Calculated properties

| compound | symmetry | functional | result |
|---|---|---|---|
| orthorhombic AlGaCa3Si2 | #44 | r2SCAN meta-GGA | modulus of rigidity (G) 40.5 GPa; Young's modulus 97.3 GPa; Poisson's ratio ν 0.20; ρ 2.70 g cm⁻³; bulk modulus B 53.0 GPa; universal elastic anisotropy (AU) 0.26 |
| orthorhombic Hg6K | #62 | r2SCAN meta-GGA | first-neighbor distance r(Hg–Hg) 2.94 angstrom; K–Hg nearest-neighbor distance 3.56 angstrom |
| rhombohedral CuNi2Sr | #166 | r2SCAN meta-GGA | imaginary dielectric function ε2 (interband only) at 3 eV 8.3; imaginary dielectric function ε2 (interband only) at 5 eV 3.3 |
| tetragonal Sn2Ti4C | #139 | r2SCAN meta-GGA | modulus of rigidity (G) 58.8 GPa; Young's modulus 151 GPa; Poisson's ratio ν 0.29; ρ 6.02 g cm⁻³; bulk modulus B 119 GPa; universal elastic anisotropy (AU) 2.1 |
| NaMg2GaS4 | I-42m | r²SCAN shifted to the HSE06 gap | static refractive index n(0) 2.02; electronic part of the relative permittivity (εel) 4.09; optical constant n at 589 nm 2.09; optical anisotropy Δn in the long-wavelength limit 0.002; birefringence value (Δn) at λ = 589 nm 0.006; Abbe number 22 |
| Ba4AgSb3O12 | Im-3m | r2SCAN meta-GGA | Sb–O nearest-neighbor distance 1.89 angstrom; Ag–O nearest-neighbor distance 2.29 angstrom; Ba–O nearest-neighbor distance 2.96 angstrom |
| tetragonal FeLi6Cl8 | #139 | HSE06 hybrid DFT | theoretical bandgap 3.93 eV |
| monoclinic Pd5Se4 | #14 | r2SCAN meta-GGA | cell volume per atom 18.8 Å^3/atom |